Simulation summary

[transition-state theory on r2SCAN+rVV10] Ru(0001) surface covered by a quarter monolayer of oxygen on hcp sites in a (2×2) pattern, reaction Hf(NMe2)4 → C8H23HfN4* + H* (by C-H scission, on the surface's metal atoms; Hf(NMe2)4 = tetrakis(dimethylamido)hafnium) at a full inhibitor layer of (dimethylamino)trimethylsilane (bound by SiMe3(NMe2) → SiC3H9* + C2H6N*; 1.1 per nm²), less one molecule per cell,, A = 1.76 nm², P = 10 Pa (remark: not checked against measurements; with estimated vibrations): Arrhenius activation energy of the reaction from the adsorbed state (250 °C) = 0.72 eV, log10 of the prefactor of the reaction from the adsorbed state in s⁻¹ (250 °C) = 13.1, log10 of the rate constant of the reaction from the adsorbed state in s⁻¹ (250 °C) = 6.1, log10 of the reverse rate constant in s⁻¹ (250 °C) = 5.6, log10 of the reaction probability per collision (250 °C) = 0.0
[transition-state theory on optB88-vdW//r2SCAN+rVV10] bare TiN(100), reaction MoO2Cl2 → MoO2Cl2* (between the inhibitors) at a full inhibitor layer of p-toluidine (bound by toluidine → C7H8N* + ½ H2; 5.6 per nm²), less one molecule per cell,, 1.78 nm² cell, gas at 10 Pa (remark: not checked against measurements; from a constrained structure, not a true saddle; the top may be a constrained point on the way into the layer; with estimated vibrations): Arrhenius activation energy of the reaction from the adsorbed state (400 °C) = 1.55 eV, log10 of the rate constant of the reaction from the adsorbed state in s⁻¹ (400 °C) = -0.7, log10 of the reverse rate constant in s⁻¹ (400 °C) = -12.2, log10 of the reaction probability per collision (400 °C) = -13.3
[transition-state theory on r2SCAN+rVV10] W(110), with half a layer of O in threefold hollows (2×1), reaction Ru(EtCp)2 → C14H17Ru* + H* (by C-H scission, on the surface's metal atoms; Ru(EtCp)2 = bis(ethylcyclopentadienyl)ruthenium) at a full inhibitor layer of aniline (bound by aniline → C6H6N* + ½ H2; 3.5 per nm²), 1.70 nm² cell, gas at 10 Pa (remark: not checked against measurements; an unconfirmed saddle; the inhibitors move aside, over an unknown barrier; with estimated vibrations): Arrhenius activation energy of the reaction from the adsorbed state (250 °C) = 2.30 eV, log10 of the prefactor of the reaction from the adsorbed state in s⁻¹ (250 °C) = 13.5, log10 of the rate constant of the reaction from the adsorbed state in s⁻¹ (250 °C) = -8.7, log10 of the reverse rate constant in s⁻¹ (250 °C) = 10.9, log10 of the reaction probability per collision (250 °C) = -22.6
[transition-state theory on ωB97M-V//r2SCAN+rVV10] a-Si3N4 with 4.3 NH2/nm² and 4.3 NH/nm², reaction N-H* + Ru(acac)2(CO)2 → N-Ru(acac)(CO)2* + Hacac (Ru(acac)2(CO)2 = bis(acetylacetonato)dicarbonylruthenium), A = 2.33 nm², P = 10 Pa (remark: r2SCAN+rVV10 missed its lab check on sticking probabilities; its edge-sharing tetrahedra may be unusually reactive; one patch of a glass that a learned potential made; the saddle may be that of another motion; the slab has a lower form): Arrhenius activation energy of the reaction from the adsorbed state (250 °C) = 1.42 eV, log10 of the rate constant of the reaction from the adsorbed state in s⁻¹ (250 °C) = -1.2, log10 of the reverse rate constant in s⁻¹ (250 °C) = 10.9, log10 of the reaction probability per collision (250 °C) = -12.5
[transition-state theory on r2SCAN+rVV10] clean (111) surface of copper, reaction AlHMe2 → AlMe2* + H* (AlHMe2 = hydridodimethylaluminium) at a full inhibitor layer of aniline (bound by aniline → C6H6N* + ½ H2; 5.4 per nm²), A = 1.48 nm², P = 10 Pa (remark: not checked against measurements; a lower path may exist; an inhibitor lifts off the surface, over an unknown barrier; from a constrained structure, not a true saddle; includes a rearrangement of the surface; the inhibitors move aside, over an unknown barrier; the top may be a constrained point on the way into the layer; with estimated vibrations): Arrhenius activation energy of the reaction from the adsorbed state (250 °C) = 0.71 eV, log10 of the prefactor of the reaction from the adsorbed state in s⁻¹ (250 °C) = 13.0, log10 of the rate constant of the reaction from the adsorbed state in s⁻¹ (250 °C) = 6.2, log10 of the reaction probability per collision (250 °C) = -6.6
[transition-state theory on HSE06-D3(BJ)//r2SCAN+rVV10] amorphous SiO2 with 4.1 OH per 100 Å² of surface, reaction O-H* + Mo(MeCp)(CO)2(NO) → O-Mo(CO)2(NO)* + MeCpH (Mo(MeCp)(CO)2(NO) = dicarbonyl(methylcyclopentadienyl)(nitrosyl)molybdenum) at a full inhibitor layer of bis(dimethylamino)dimethylsilane (bound by SiMe2(NMe2)2 + H* → SiC4H12N* + C2H7N; 2.1 per nm²), less one molecule per cell,, A = 1.45 nm², P = 10 Pa (remark: not checked against measurements; a higher saddle may lie on the way; an unconfirmed saddle; one patch of a glass that a learned potential made; the reference layer relaxed to a lower form; the slab has a lower form; with estimated vibrations): Arrhenius activation energy of the reaction from the adsorbed state (250 °C) = 1.75 eV, log10 of the rate constant of the reaction from the adsorbed state in s⁻¹ (250 °C) = -4.9, log10 of the reverse rate constant in s⁻¹ (250 °C) = 5.2, log10 of the reaction probability per collision (250 °C) = -15.7
[transition-state theory on HSE06-D3(BJ)//r2SCAN+rVV10] Cu2O(100) with 5.6 bridging OH per nm² (a model of copper's native oxide), carrying the product of O-H* + Mo(MeCp)(CO)2(NO) → O-Mo(CO)2(NO)* + MeCpH, reaction Mo(CO)2(NO)* + H2 → MoH(CO)2(NO)* + H* (with that H on an atom that held the fragment), 1.43 nm² cell, gas at 10 Pa (remark: not checked against measurements): Arrhenius activation energy of the reaction from the adsorbed state (250 °C) = 0.87 eV, log10 of the rate constant of the reaction from the adsorbed state in s⁻¹ (250 °C) = 4.3, log10 of the reverse rate constant in s⁻¹ (250 °C) = 3.7, log10 of the forward rate per site in s⁻¹, ignoring the reverse reaction (250 °C) = -4.9
[transition-state theory on HSE06-D3(BJ)//r2SCAN+rVV10] amorphous HfO2 with 6.7 OH per nm², reaction O-H* + HfCp(NMe2)3 → O-Hf(C5H5)(NMe2)2* + HNMe2 (HfCp(NMe2)3 = (cyclopentadienyl)tris(dimethylamido)hafnium) at a full inhibitor layer of trimethoxy(phenyl)silane (bound by SiPh(OMe)3 + H* → SiC8H11O2* + CH4O; 2.5 per nm²), less one molecule per cell,, 1.19 nm² cell, gas at 10 Pa (remark: not checked against measurements; a surface atom is drawn up, over an unknown barrier; an unconfirmed saddle; one patch of a glass that a learned potential made; the reference layer relaxed to a lower form; the top may be a constrained point on the way into the layer; with estimated vibrations): Arrhenius activation energy of the reaction from the adsorbed state (250 °C) = 1.46 eV, log10 of the rate constant of the reaction from the adsorbed state in s⁻¹ (250 °C) = -3.4, log10 of the reverse rate constant in s⁻¹ (250 °C) = 8.4, log10 of the reaction probability per collision (250 °C) = -12.5